Relaxed structures from a DFT study of Cl on C's site at the C core of the basal 90° Shockley partial in SiC (P63mc)

They can include metastable forms and reference structures, such as a clean host or a free molecule. Learned potentials proposed many of the starting structures, and made any amorphous part.

The defect in the dipole's cell (C447ClSi448, charge -1), relaxed in r2SCAN:
896
Lattice="19.5304 -20.1947 -1.4829 17.7455 20.1947 1.5496 0 0 12.3107" pbc="T T T"
C 19.093 -17.973 -0.009
Si 20.897 -17.351 0.001
C 20.984 -15.454 0.016
C 15.689 -15.425 -0.005
Si 17.465 -14.805 0.006
Si 22.781 -14.833 0.024
C 17.501 -12.91 0.021
C 22.818 -12.923 0.038
Si 15.74 -12.278 0.016
Si 21.046 -12.292 0.033
C 10.432 -10.413 0.013
C 15.739 -10.398 0.027
C 21.055 -10.394 0.044
Si 13.967 -9.778 0.022
Si 19.277 -9.764 0.039
C 8.651 -7.946 -0.005
C 13.945 -7.9 0.03
Si 10.423 -7.349 0.012
Si 15.701 -7.26 0.042
C 10.42 -5.498 0.016
C 31.807 -5.319 0.032
Si 6.908 -4.891 -0.014
Si 12.159 -4.825 0.044
Si 28.178 -4.578 0.037
C 6.958 -3.041 -0.048
C 33.724 -2.814 0.005
C 28.167 -2.603 0.003
Si 5.287 -2.261 -0.035
Si 31.959 -2.151 -0.015
C 5.482 -0.375 -0.003
Si 26.389 -12.318 0.053
C 26.401 -10.397 0.056
Si 24.621 -9.752 0.054
C 19.255 -7.867 0.05
C 24.618 -7.833 0.064
C 29.972 -7.826 0.053
Si 21.027 -7.234 0.06
Si 26.4 -7.181 0.067
C 15.652 -5.378 0.057
C 20.975 -5.342 0.076
C 26.384 -5.259 0.079
Si 17.4 -4.73 0.068
Si 22.743 -4.696 0.088
C 12.126 -2.959 0.063
C 17.289 -2.838 0.086
C 22.629 -2.802 0.115
Si 10.377 -2.416 0.067
Si 15.492 -2.221 0.083
Si 20.803 -2.189 0.103
Si 26.228 -2.077 0.129
C 15.266 -0.337 0.104
C 20.589 -0.305 0.121
Si 13.426 0.269 0.132
Si 18.784 0.321 0.103
C 9.998 -0.61 0.211
Si 24.053 0.369 0.186
C 25.845 -0.221 0.296
Si 7.186 0.398 0.534
C 8.553 -0.707 0.772
C 29.614 -0.196 1.306
Si 7.958 -2.362 1.386
Si 31.403 0.385 1.432
Si 18.241 -17.335 1.531
C 18.328 -15.442 1.545
Si 14.835 -14.777 1.536
Si 13.095 -12.271 1.548
Si 7.77 -7.353 1.536
C 7.787 -5.503 1.518
C 4.398 -2.89 1.497
C 30.991 -2.761 1.536
Si 2.675 -2.218 1.492
Si 34.655 -2.188 1.541
Si 29.205 -2.052 1.503
C 2.828 -0.323 1.489
C 34.854 -0.294 1.508
Si 4.626 0.288 1.504
Si 36.656 0.329 1.532
C 4.897 2.194 1.506
C 31.583 2.274 1.505
Si 6.751 2.809 1.529
Si 33.358 2.88 1.524
Si 28.167 3.022 1.525
C 6.806 4.713 1.532
C 28.181 4.87 1.54
Si 29.951 5.452 1.541
C 12.209 9.777 1.549
Si 10.431 10.436 1.544
Si 15.777 10.405 1.55
C 15.797 12.306 1.534
C 21.093 12.273 1.539
Si 17.581 12.929 1.533
Si 22.863 12.875 1.541
Si 12.24 12.973 1.531
C 22.889 14.738 1.528
C 17.634 14.818 1.518
Si 19.424 15.448 1.517
Si 14.093 15.483 1.511
C 19.529 17.339 1.501
Si 17.79 17.992 1.495
C 23.65 -15.462 1.572
Si 20.113 -14.816 1.556
C 14.859 -12.894 1.552
C 20.154 -12.915 1.569
C 25.486 -12.93 1.594
Si 18.387 -12.286 1.564
Si 23.712 -12.294 1.584
C 13.09 -10.404 1.558
C 18.392 -10.397 1.574
C 23.725 -10.388 1.591
Si 11.316 -9.802 1.553
Si 16.618 -9.767 1.569
Si 21.944 -9.757 1.587
Si 27.292 -9.75 1.599
C 11.304 -7.94 1.555
C 16.593 -7.878 1.58
C 21.931 -7.853 1.597
C 27.296 -7.82 1.603
Si 13.059 -7.299 1.571
Si 18.357 -7.246 1.59
Si 23.71 -7.213 1.605
Si 29.079 -7.173 1.591
C 13.027 -5.429 1.588
C 18.303 -5.358 1.605
C 23.669 -5.313 1.621
C 29.09 -5.238 1.578
Si 9.555 -4.919 1.566
Si 14.76 -4.754 1.598
Si 20.061 -4.717 1.617
Si 30.92 -4.662 1.568
Si 25.448 -4.648 1.628
C 9.607 -3.103 1.591
C 14.665 -2.863 1.62
C 19.945 -2.824 1.637
Si 12.877 -2.261 1.623
Si 18.137 -2.204 1.627
C 17.935 -0.318 1.638
Si 16.117 0.305 1.637
C 10.485 2.078 1.618
C 15.95 2.199 1.617
C 21.258 2.228 1.63
C 26.432 2.39 1.634
Si 12.294 2.753 1.613
Si 17.71 2.835 1.616
Si 22.994 2.877 1.635
C 12.239 4.664 1.587
C 17.623 4.724 1.597
C 22.928 4.761 1.603
Si 8.625 5.29 1.561
Si 14.023 5.324 1.587
Si 19.386 5.364 1.597
Si 24.669 5.433 1.591
C 8.639 7.224 1.554
C 13.996 7.235 1.57
C 19.345 7.256 1.577
C 24.648 7.303 1.572
C 29.957 7.321 1.557
Si 12.207 7.862 1.563
Si 17.563 7.877 1.572
Si 22.873 7.895 1.574
Si 28.183 7.924 1.557
C 17.552 9.767 1.555
C 22.859 9.766 1.559
Si 21.088 10.392 1.555
Si 26.4 10.385 1.557
C 25.356 -2.748 1.664
Si 23.494 -2.159 1.659
C 12.576 -0.385 1.69
C 23.228 -0.28 1.71
Si 21.43 0.337 1.664
Si 10.635 0.165 1.751
Si 26.626 0.545 1.879
Si 7.186 0.374 2.829
Si 28.829 0.549 2.809
Si 6.933 -4.828 3.027
C 7.011 -2.945 2.95
Si 5.3 -2.248 3.02
C 5.427 -0.365 3.049
C 32.221 -0.264 2.987
Si 2.014 0.318 3.029
Si 34.018 0.348 3.039
C 2.216 2.212 3.032
C 29.008 2.396 3.044
Si 4.032 2.834 3.042
C 16.876 17.358 3.037
C 19.089 -17.971 3.073
Si 20.891 -17.347 3.089
C 20.98 -15.45 3.098
C 15.689 -15.425 3.073
Si 17.465 -14.804 3.085
Si 22.777 -14.828 3.112
C 17.502 -12.91 3.099
C 22.816 -12.92 3.122
Si 15.74 -12.278 3.094
Si 21.044 -12.29 3.114
Si 26.389 -12.314 3.139
C 10.433 -10.414 3.091
C 15.74 -10.399 3.105
C 21.054 -10.393 3.122
C 26.401 -10.395 3.138
Si 13.967 -9.78 3.1
Si 19.276 -9.763 3.117
Si 24.621 -9.75 3.133
C 8.652 -7.952 3.077
C 13.947 -7.904 3.109
C 19.255 -7.866 3.128
C 24.617 -7.832 3.142
C 29.972 -7.826 3.131
Si 10.424 -7.354 3.098
Si 15.702 -7.261 3.119
Si 21.027 -7.234 3.137
Si 26.4 -7.18 3.145
C 10.417 -5.509 3.11
C 15.654 -5.379 3.134
C 31.807 -5.319 3.11
Si 12.144 -4.817 3.126
Si 17.401 -4.73 3.145
Si 28.179 -4.578 3.115
C 33.722 -2.814 3.084
C 28.167 -2.603 3.081
Si 31.958 -2.151 3.063
C 7.651 2.218 3.081
C 34.198 2.238 3.063
Si 9.524 2.696 3.133
Si 15.027 2.813 3.149
Si 30.767 2.944 3.05
C 9.531 4.636 3.111
C 14.944 4.707 3.129
C 20.284 4.737 3.14
C 25.55 4.833 3.131
C 30.813 4.817 3.076
Si 11.321 5.296 3.117
Si 5.921 5.354 3.068
Si 16.716 5.351 3.13
Si 22.037 5.382 3.138
Si 27.304 5.468 3.089
C 11.315 7.222 3.103
C 16.677 7.25 3.113
C 22.001 7.267 3.116
C 27.299 7.328 3.095
Si 9.533 7.866 3.093
Si 14.888 7.87 3.106
Si 20.224 7.882 3.114
Si 25.524 7.915 3.107
C 9.539 9.79 3.084
C 14.884 9.77 3.09
C 20.209 9.764 3.098
C 25.515 9.775 3.099
Si 13.106 10.415 3.085
Si 18.439 10.401 3.092
Si 23.74 10.385 3.097
C 13.124 12.327 3.072
C 18.453 12.294 3.075
C 23.741 12.255 3.082
Si 14.917 12.942 3.07
Si 20.229 12.914 3.075
C 14.967 14.837 3.054
C 20.275 14.798 3.061
Si 22.052 15.417 3.061
Si 16.769 15.462 3.054
C 20.975 -5.342 3.153
C 26.384 -5.258 3.157
Si 22.743 -4.696 3.165
C 12.094 -2.933 3.157
C 17.292 -2.838 3.163
C 22.63 -2.802 3.192
Si 10.324 -2.395 3.162
Si 15.497 -2.22 3.159
Si 20.804 -2.189 3.179
Si 26.228 -2.077 3.206
C 15.274 -0.335 3.18
C 20.592 -0.306 3.195
Si 13.434 0.27 3.196
Si 18.788 0.321 3.174
C 13.255 2.165 3.153
C 18.619 2.214 3.157
C 23.872 2.259 3.181
Si 20.367 2.851 3.163
Si 25.573 2.971 3.17
Si 24.053 0.368 3.264
C 9.869 -0.56 3.401
C 25.845 -0.221 3.374
C 8.266 -0.518 4.055
C 29.613 -0.196 4.385
Si 7.883 -2.352 4.469
Si 31.402 0.385 4.512
Si 18.239 -17.335 4.612
C 18.326 -15.442 4.624
Si 14.835 -14.778 4.613
Si 20.111 -14.816 4.637
C 14.859 -12.895 4.63
C 20.152 -12.915 4.649
Si 13.095 -12.271 4.626
Si 18.386 -12.286 4.642
C 13.091 -10.406 4.636
Si 11.317 -9.804 4.633
Si 16.618 -9.767 4.647
C 11.308 -7.944 4.636
Si 7.767 -7.339 4.605
Si 13.06 -7.299 4.647
C 7.778 -5.481 4.581
Si 9.541 -4.902 4.641
Si 30.92 -4.661 4.646
C 4.417 -2.887 4.561
C 30.991 -2.76 4.615
Si 2.689 -2.217 4.568
Si 34.653 -2.187 4.62
Si 29.204 -2.052 4.581
C 2.854 -0.319 4.569
C 34.85 -0.294 4.586
Si 4.665 0.296 4.575
Si 36.649 0.331 4.613
C 4.913 2.196 4.579
C 31.582 2.274 4.583
Si 6.758 2.821 4.59
Si 33.358 2.88 4.603
Si 28.167 3.022 4.603
C 6.807 4.716 4.615
C 28.181 4.87 4.617
Si 8.626 5.295 4.638
Si 29.951 5.452 4.618
C 8.639 7.227 4.632
C 13.998 7.239 4.647
C 24.648 7.302 4.65
C 29.957 7.321 4.634
Si 12.209 7.864 4.639
Si 17.564 7.879 4.649
Si 28.184 7.924 4.635
C 12.209 9.778 4.626
C 17.552 9.769 4.633
C 22.859 9.765 4.638
Si 10.431 10.438 4.622
Si 15.777 10.406 4.626
Si 21.091 10.397 4.633
Si 26.401 10.382 4.638
C 15.797 12.307 4.611
C 21.101 12.282 4.616
Si 17.581 12.929 4.611
Si 22.873 12.891 4.616
Si 12.24 12.973 4.608
C 17.633 14.819 4.597
C 22.908 14.765 4.598
Si 19.422 15.448 4.597
Si 14.092 15.483 4.589
C 19.526 17.341 4.584
Si 17.786 17.992 4.577
C 17.957 19.888 4.563
C 23.656 -15.472 4.653
C 25.49 -12.942 4.679
Si 23.714 -12.298 4.666
C 18.392 -10.397 4.652
C 23.728 -10.391 4.67
Si 21.945 -9.758 4.665
Si 27.293 -9.749 4.678
C 16.594 -7.878 4.657
C 21.932 -7.853 4.675
C 27.297 -7.819 4.681
Si 18.358 -7.246 4.667
Si 23.71 -7.213 4.683
Si 29.079 -7.172 4.669
C 13.03 -5.428 4.66
C 18.305 -5.359 4.682
C 23.669 -5.313 4.699
C 29.09 -5.237 4.656
Si 14.763 -4.755 4.674
Si 20.063 -4.717 4.694
Si 25.448 -4.648 4.706
C 9.556 -3.069 4.678
C 14.672 -2.863 4.695
C 19.949 -2.824 4.714
C 25.356 -2.747 4.742
Si 12.888 -2.263 4.697
Si 18.143 -2.204 4.702
Si 23.494 -2.159 4.737
C 17.949 -0.319 4.71
Si 16.142 0.308 4.701
Si 21.429 0.337 4.742
C 10.524 2.086 4.682
C 15.959 2.201 4.688
C 21.257 2.228 4.708
C 26.432 2.39 4.712
Si 12.317 2.767 4.681
Si 17.716 2.837 4.691
Si 22.993 2.877 4.713
C 12.247 4.673 4.661
C 17.626 4.726 4.673
C 22.927 4.761 4.681
Si 14.029 5.331 4.663
Si 19.388 5.365 4.674
Si 24.669 5.433 4.669
C 19.346 7.257 4.655
Si 22.873 7.895 4.652
C 12.604 -0.38 4.758
C 23.227 -0.28 4.788
Si 10.721 0.177 4.837
Si 26.625 0.545 4.957
Si 7.473 0.233 5.786
Si 28.828 0.549 5.888
C 7.01 -2.956 6.046
C 5.606 -0.36 6.037
C 8.651 -7.946 6.149
Si 6.933 -4.835 6.106
Si 5.319 -2.249 6.084
Si 31.958 -2.151 6.142
C 32.222 -0.264 6.066
Si 2.018 0.319 6.099
Si 34.02 0.347 6.12
C 7.694 2.115 6.074
C 2.227 2.214 6.109
C 34.197 2.238 6.143
C 29.007 2.396 6.121
Si 4.053 2.82 6.126
Si 30.766 2.944 6.128
C 13.125 12.328 6.149
Si 14.917 12.943 6.147
C 14.967 14.838 6.132
C 20.281 14.801 6.136
Si 22.062 15.421 6.134
Si 16.768 15.462 6.132
C 16.873 17.358 6.116
C 19.094 -17.972 6.151
Si 20.899 -17.352 6.165
C 20.982 -15.454 6.176
C 15.688 -15.425 6.151
Si 17.463 -14.804 6.163
Si 22.779 -14.836 6.19
C 17.5 -12.909 6.177
C 22.816 -12.926 6.199
Si 15.739 -12.277 6.172
Si 21.045 -12.292 6.192
Si 26.393 -12.318 6.216
C 10.432 -10.413 6.169
C 15.739 -10.398 6.183
C 21.056 -10.395 6.2
C 26.403 -10.397 6.215
Si 13.967 -9.779 6.178
Si 19.277 -9.764 6.195
Si 24.623 -9.752 6.211
C 13.947 -7.901 6.187
C 19.256 -7.867 6.206
C 24.618 -7.833 6.22
C 29.972 -7.826 6.209
Si 10.424 -7.349 6.171
Si 15.704 -7.262 6.197
Si 21.028 -7.235 6.215
Si 26.401 -7.18 6.223
C 10.418 -5.499 6.181
C 15.657 -5.38 6.211
C 20.976 -5.343 6.231
C 26.384 -5.258 6.235
C 31.807 -5.319 6.188
Si 12.153 -4.823 6.2
Si 17.405 -4.732 6.222
Si 22.744 -4.696 6.243
Si 28.178 -4.577 6.193
C 12.115 -2.947 6.227
C 17.3 -2.84 6.239
C 33.722 -2.814 6.163
C 28.167 -2.603 6.159
Si 10.357 -2.416 6.227
Si 15.51 -2.223 6.232
C 15.316 -0.336 6.239
Si 13.512 0.281 6.242
C 13.282 2.175 6.219
C 18.617 2.214 6.236
Si 9.569 2.701 6.182
Si 15.045 2.823 6.221
Si 20.366 2.851 6.241
Si 25.573 2.971 6.248
C 9.539 4.634 6.183
C 14.953 4.714 6.205
C 20.284 4.737 6.218
C 25.549 4.833 6.209
C 30.813 4.817 6.153
Si 5.93 5.333 6.157
Si 11.332 5.301 6.192
Si 16.722 5.355 6.207
Si 22.037 5.382 6.216
Si 27.304 5.468 6.166
C 11.318 7.224 6.18
C 16.68 7.253 6.19
C 22.001 7.267 6.195
C 27.299 7.328 6.173
Si 9.535 7.866 6.171
Si 14.892 7.874 6.183
Si 20.225 7.884 6.191
Si 25.524 7.914 6.185
C 9.54 9.79 6.162
C 14.885 9.772 6.168
C 20.21 9.766 6.174
C 25.514 9.774 6.177
Si 13.107 10.417 6.162
Si 18.44 10.402 6.169
Si 23.741 10.388 6.173
C 18.456 12.296 6.152
C 23.743 12.259 6.157
Si 20.233 12.917 6.152
C 22.63 -2.802 6.27
Si 20.805 -2.19 6.257
Si 26.228 -2.077 6.284
C 20.591 -0.306 6.275
Si 18.787 0.321 6.254
Si 24.052 0.368 6.342
C 23.871 2.259 6.259
C 10.004 -0.583 6.457
C 25.844 -0.221 6.452
C 8.479 -0.554 7.085
C 29.613 -0.196 7.463
C 4.419 -2.898 7.618
Si 7.902 -2.366 7.558
Si 2.701 -2.211 7.632
C 2.886 -0.321 7.595
Si 4.763 0.26 7.639
Si 31.402 0.385 7.589
C 4.958 2.165 7.65
Si 6.813 2.711 7.646
C 17.957 19.889 7.633
Si 18.24 -17.336 7.686
C 18.326 -15.443 7.701
Si 14.834 -14.777 7.691
Si 20.111 -14.817 7.713
C 25.495 -12.96 7.746
C 14.858 -12.894 7.707
C 20.152 -12.916 7.726
Si 13.094 -12.271 7.704
Si 18.386 -12.286 7.72
Si 23.719 -12.306 7.739
C 13.09 -10.405 7.714
C 18.392 -10.397 7.73
C 23.73 -10.396 7.746
Si 11.316 -9.802 7.709
Si 16.618 -9.768 7.725
Si 21.947 -9.761 7.742
C 11.306 -7.939 7.712
C 16.595 -7.878 7.735
Si 7.768 -7.344 7.681
Si 13.06 -7.296 7.727
Si 18.359 -7.247 7.745
Si 29.079 -7.172 7.747
C 7.783 -5.488 7.657
C 13.031 -5.423 7.741
C 29.09 -5.237 7.734
Si 9.547 -4.904 7.718
Si 30.92 -4.662 7.724
C 9.568 -3.076 7.743
C 30.99 -2.761 7.693
Si 34.658 -2.187 7.697
Si 29.204 -2.052 7.659
C 34.858 -0.294 7.665
Si 36.662 0.329 7.691
C 10.578 2.109 7.732
C 31.581 2.275 7.661
Si 12.353 2.791 7.749
Si 33.356 2.881 7.681
Si 28.167 3.022 7.681
C 6.84 4.647 7.685
C 12.264 4.689 7.736
C 28.181 4.87 7.695
Si 8.639 5.285 7.713
Si 14.041 5.34 7.739
Si 24.668 5.433 7.747
Si 29.95 5.452 7.696
C 8.642 7.219 7.709
C 14.004 7.245 7.724
C 19.346 7.257 7.732
C 24.647 7.302 7.728
C 29.956 7.321 7.712
Si 12.213 7.869 7.716
Si 17.565 7.879 7.727
Si 22.873 7.896 7.73
Si 28.183 7.924 7.713
C 12.211 9.781 7.703
C 17.553 9.769 7.711
C 22.86 9.767 7.715
Si 10.432 10.438 7.7
Si 15.778 10.407 7.705
Si 21.091 10.397 7.71
Si 26.4 10.386 7.712
C 15.797 12.307 7.689
C 21.101 12.282 7.694
Si 17.582 12.929 7.688
Si 22.874 12.89 7.691
Si 12.24 12.973 7.686
C 17.635 14.819 7.673
C 22.91 14.761 7.672
Si 19.425 15.449 7.672
Si 14.092 15.483 7.668
C 19.53 17.34 7.654
Si 17.791 17.993 7.651
Si 27.294 -9.75 7.755
C 21.933 -7.855 7.753
C 27.297 -7.82 7.759
Si 23.71 -7.214 7.761
C 18.305 -5.359 7.76
C 23.669 -5.313 7.777
Si 14.769 -4.757 7.752
Si 20.063 -4.717 7.772
Si 25.448 -4.648 7.784
C 14.686 -2.868 7.771
C 19.949 -2.824 7.792
C 25.355 -2.748 7.82
Si 12.913 -2.267 7.765
Si 18.144 -2.204 7.782
Si 23.494 -2.159 7.815
C 12.74 -0.378 7.788
C 17.945 -0.319 7.793
Si 10.967 0.208 7.814
Si 16.137 0.308 7.789
Si 21.428 0.337 7.821
C 15.955 2.201 7.77
C 21.256 2.228 7.786
C 26.431 2.39 7.789
Si 17.714 2.837 7.772
Si 22.993 2.876 7.791
C 17.626 4.726 7.751
C 22.927 4.761 7.759
Si 19.388 5.365 7.752
C 23.226 -0.28 7.866
Si 26.625 0.545 8.034
Si 8.413 0.268 8.767
Si 28.828 0.549 8.966
C 6.997 -2.97 9.121
C 5.403 -0.44 9.142
C 32.223 -0.264 9.142
C 7.851 2.07 9.148
C 19.096 -17.974 9.223
Si 20.902 -17.356 9.232
C 20.984 -15.457 9.248
C 15.688 -15.425 9.229
Si 17.464 -14.804 9.24
Si 15.739 -12.278 9.249
C 10.431 -10.412 9.246
C 8.651 -7.943 9.228
Si 10.424 -7.348 9.249
Si 6.922 -4.854 9.171
C 33.723 -2.815 9.239
C 28.167 -2.603 9.236
Si 5.274 -2.238 9.162
Si 31.959 -2.151 9.219
Si 2.069 0.304 9.164
Si 34.021 0.347 9.195
C 2.244 2.202 9.179
C 34.197 2.238 9.219
C 29.007 2.396 9.199
Si 4.074 2.798 9.188
Si 30.766 2.944 9.206
C 4.134 4.708 9.205
C 30.812 4.817 9.231
Si 5.943 5.305 9.218
Si 27.304 5.468 9.244
Si 9.537 7.862 9.248
C 9.541 9.787 9.239
C 14.885 9.773 9.247
Si 13.107 10.417 9.241
Si 18.439 10.402 9.247
C 13.125 12.328 9.227
C 18.455 12.295 9.23
C 23.742 12.261 9.235
Si 14.918 12.943 9.225
Si 20.232 12.916 9.229
C 14.969 14.838 9.209
C 20.281 14.799 9.212
Si 22.06 15.42 9.201
Si 16.771 15.463 9.209
C 16.879 17.358 9.193
Si 22.782 -14.839 9.257
C 17.501 -12.91 9.255
C 22.817 -12.928 9.272
Si 21.046 -12.293 9.267
Si 26.394 -12.322 9.286
C 15.74 -10.398 9.26
C 21.056 -10.395 9.277
C 26.403 -10.4 9.289
Si 13.967 -9.78 9.255
Si 19.277 -9.765 9.272
Si 24.623 -9.754 9.288
C 13.948 -7.903 9.263
C 19.256 -7.867 9.284
C 24.618 -7.834 9.298
C 29.972 -7.826 9.286
Si 15.704 -7.262 9.275
Si 21.028 -7.235 9.293
Si 26.401 -7.181 9.3
C 10.418 -5.497 9.256
C 15.658 -5.38 9.29
C 20.975 -5.343 9.309
C 26.384 -5.258 9.312
C 31.807 -5.319 9.265
Si 12.146 -4.804 9.274
Si 17.404 -4.731 9.301
Si 22.743 -4.696 9.321
Si 28.178 -4.578 9.271
C 12.089 -2.914 9.295
C 17.299 -2.839 9.319
C 22.629 -2.802 9.349
Si 10.328 -2.326 9.263
Si 15.508 -2.222 9.315
Si 20.804 -2.189 9.336
C 10.128 -0.425 9.298
C 15.3 -0.336 9.337
Si 18.784 0.321 9.336
C 13.266 2.172 9.311
C 18.616 2.213 9.316
C 23.871 2.259 9.337
Si 9.646 2.752 9.27
Si 15.037 2.819 9.308
Si 20.365 2.85 9.32
Si 25.573 2.971 9.325
C 9.569 4.657 9.259
C 14.95 4.712 9.286
C 20.284 4.737 9.296
C 25.549 4.833 9.287
Si 11.35 5.315 9.272
Si 16.721 5.353 9.287
Si 22.037 5.382 9.294
C 11.325 7.232 9.257
C 16.679 7.251 9.268
C 22.001 7.268 9.272
C 27.298 7.329 9.25
Si 14.892 7.874 9.263
Si 20.224 7.883 9.269
Si 25.524 7.916 9.262
C 20.21 9.766 9.252
C 25.515 9.777 9.254
Si 23.74 10.389 9.251
Si 26.228 -2.077 9.362
C 20.589 -0.306 9.354
Si 13.485 0.277 9.358
Si 24.052 0.368 9.42
C 25.844 -0.221 9.529
C 29.614 -0.196 10.54
Cl 7.756 -0.509 10.605
C 7.78 -5.475 10.743
C 4.417 -2.901 10.729
Si 7.813 -2.635 10.719
Si 2.697 -2.216 10.723
Si 29.205 -2.052 10.736
C 2.875 -0.327 10.729
C 34.861 -0.294 10.738
Si 4.733 0.246 10.683
Si 31.403 0.385 10.666
C 4.957 2.152 10.72
C 31.582 2.274 10.738
Si 6.82 2.687 10.726
C 6.843 4.634 10.742
Si 14.093 15.483 10.745
Si 19.43 15.45 10.749
C 19.542 17.343 10.73
Si 17.801 17.992 10.727
C 17.987 19.886 10.708
Si 18.242 -17.337 10.761
C 23.661 -15.479 10.793
C 18.328 -15.444 10.777
Si 14.834 -14.777 10.769
Si 20.114 -14.818 10.787
C 25.493 -12.951 10.815
C 14.859 -12.894 10.785
C 20.153 -12.917 10.802
Si 13.094 -12.271 10.782
Si 18.387 -12.287 10.796
Si 23.717 -12.303 10.812
C 13.091 -10.405 10.791
C 18.392 -10.397 10.807
C 23.729 -10.394 10.823
Si 11.317 -9.803 10.786
Si 16.618 -9.767 10.803
Si 21.947 -9.76 10.819
Si 27.293 -9.751 10.831
C 11.307 -7.942 10.787
C 16.594 -7.878 10.814
C 21.932 -7.854 10.831
C 27.297 -7.821 10.836
Si 7.769 -7.341 10.762
Si 13.06 -7.297 10.799
Si 18.358 -7.246 10.823
Si 23.71 -7.214 10.838
Si 29.079 -7.173 10.824
C 13.029 -5.425 10.809
C 18.304 -5.359 10.839
C 29.09 -5.238 10.811
Si 9.557 -4.898 10.787
Si 14.764 -4.754 10.827
Si 30.92 -4.662 10.801
C 9.565 -3.03 10.804
C 14.673 -2.863 10.844
C 30.991 -2.761 10.77
Si 12.89 -2.261 10.847
Si 34.658 -2.188 10.772
Si 36.666 0.328 10.759
Si 33.357 2.88 10.758
Si 28.167 3.022 10.758
C 12.253 4.677 10.819
C 17.624 4.725 10.831
C 22.927 4.761 10.837
C 28.181 4.87 10.773
Si 8.639 5.277 10.792
Si 14.032 5.332 10.822
Si 19.386 5.364 10.83
Si 24.668 5.433 10.824
Si 29.95 5.452 10.774
C 8.642 7.215 10.786
C 14.001 7.24 10.803
C 19.345 7.256 10.81
C 24.648 7.303 10.805
C 29.956 7.322 10.79
Si 12.212 7.867 10.798
Si 17.563 7.878 10.806
Si 22.873 7.896 10.808
Si 28.183 7.925 10.79
C 12.21 9.78 10.783
C 17.552 9.768 10.789
C 22.859 9.767 10.793
Si 10.432 10.437 10.778
Si 15.778 10.406 10.783
Si 21.09 10.396 10.788
Si 26.4 10.387 10.791
C 15.798 12.307 10.767
C 21.099 12.28 10.772
Si 17.582 12.93 10.766
Si 22.87 12.889 10.77
Si 12.241 12.973 10.764
C 17.637 14.82 10.75
C 22.9 14.762 10.751
C 23.669 -5.313 10.855
Si 20.062 -4.717 10.851
Si 25.448 -4.648 10.861
C 19.946 -2.824 10.871
C 25.355 -2.748 10.897
Si 18.14 -2.204 10.863
Si 23.493 -2.159 10.893
C 12.612 -0.382 10.9
C 17.939 -0.319 10.876
C 23.226 -0.28 10.944
Si 10.744 0.185 10.93
Si 16.127 0.306 10.878
Si 21.428 0.337 10.899
C 10.531 2.103 10.851
C 15.95 2.2 10.853
C 21.257 2.228 10.864
C 26.432 2.39 10.867
Si 12.321 2.771 10.85
Si 17.711 2.836 10.851
Si 22.993 2.877 10.869
Si 26.625 0.545 11.111
Si 28.829 0.549 12.042
C 32.225 -0.264 12.219
Si 2.023 0.313 12.246
Si 34.024 0.347 12.27
C 2.231 2.207 12.254
C 7.672 2.153 12.311
C 34.199 2.238 12.295
C 29.007 2.396 12.277
Si 4.059 2.812 12.257
Si 30.766 2.944 12.283
C 9.533 4.627 12.345
C 30.813 4.817 12.309
Si 5.938 5.317 12.283
Si 27.304 5.469 12.322
C 11.316 7.22 12.335
C 16.677 7.249 12.346
C 22.001 7.267 12.35
C 27.298 7.329 12.328
Si 9.534 7.862 12.326
Si 14.889 7.87 12.341
Si 20.224 7.882 12.346
Si 25.524 7.916 12.34
C 9.54 9.787 12.316
C 14.884 9.77 12.325
C 20.209 9.763 12.329
C 25.515 9.776 12.331
Si 13.107 10.416 12.32
Si 18.439 10.401 12.325
Si 23.741 10.389 12.328
C 13.125 12.327 12.305
C 18.454 12.294 12.308
C 23.742 12.262 12.313
Si 14.918 12.943 12.303
Si 20.23 12.915 12.308
C 14.969 14.838 12.287
C 20.279 14.797 12.292
Si 22.059 15.416 12.295
Si 16.771 15.462 12.286
C 16.88 17.358 12.267
C 13.253 2.165 12.396
C 18.616 2.213 12.394
C 23.872 2.259 12.414
Si 9.538 2.684 12.367
Si 15.025 2.812 12.388
Si 20.365 2.85 12.397
Si 25.573 2.972 12.403
C 14.944 4.706 12.365
C 20.283 4.736 12.374
C 25.55 4.833 12.364
Si 11.324 5.293 12.353
Si 16.716 5.35 12.365
Si 22.037 5.382 12.371
C 17.961 19.887 13.79
